First-principles data

## hexagonal GaN, Ca substitutional on Ga, charge 0, spin 1/2, about Cs symmetry, nucleus: Ga with 4 N at 1.93 to 1.95 Å, 4.67 Å from the atom with the most spin, mean of 2 alike
r²SCAN on HSE06 geometries results
⁶⁹Ga nuclear quadrupole coupling eQV_zz/h: -4.83 MHz
spin-up minus spin-down electron count in the atom's Voronoi cell: 0.003 electrons